Task: estimate the r2SCAN molecular dynamics result for the recoil ejection of TiH from the surface of initially clean TiN(100) with 11.2 H atoms added per nm² (kick along the outward normal to the group TiH as a whole, which has 4 Ti-N and 1 Ti-H bonds to the surface and whose Ti lies 2.67 Å below the highest atom, 0.71 nm² cell at 0 K, one trajectory after a recoil of 8.857 eV).
Answer: out-of-plane translational kinetic energy of the TiH group at time 8.8 fs 7.89 eV, out-of-plane translational kinetic energy of the TiH group at time 19.24 fs 6.09 eV, out-of-plane translational kinetic energy of the TiH group at time 29.63 fs 4.35 eV, out-of-plane translational kinetic energy of the TiH group at time 43.13 fs 2.75 eV, out-of-plane translational kinetic energy of the TiH group at time 59.63 fs 1.77 eV and out-of-plane translational kinetic energy of the TiH group at time 80.63 fs 1.14 eV